First-principles data

G0W0@ωB97X-D3(BJ)//ωB97X-D3(BJ) run on gaseous AlMe2(SMe), name: (methanethiolato)dimethylaluminium (remark: not checked against measurements) finished: BE of occupied level 2 (levels counted from the highest, degeneracies grouped) = 10.0 eV, BE of occupied level 3 (levels counted from the highest, degeneracies grouped) = 10.4 eV, BE of occupied level 4 (levels counted from the highest, degeneracies grouped) = 12.2 eV, BE of occupied level 5 (levels counted from the highest, degeneracies grouped) = 13.4 eV, BE of occupied level 6 (levels counted from the highest, degeneracies grouped) = 13.9 eV, BE of occupied level 7 (levels counted from the highest, degeneracies grouped) = 15.0 eV
G0W0@ωB97X-D3(BJ)//ωB97X-D3(BJ) run on gaseous TeH(SMe), name: hydrido(methanethiolato)tellurium (remark: not checked against measurements) finished: BE of occupied level 2 (levels counted from the highest, degeneracies grouped) = 9.3 eV, BE of occupied level 3 (levels counted from the highest, degeneracies grouped) = 10.9 eV, BE of occupied level 4 (levels counted from the highest, degeneracies grouped) = 12.4 eV, BE of occupied level 5 (levels counted from the highest, degeneracies grouped) = 13.3 eV, BE of occupied level 6 (levels counted from the highest, degeneracies grouped) = 15.2 eV, BE of occupied level 7 (levels counted from the highest, degeneracies grouped) = 18.8 eV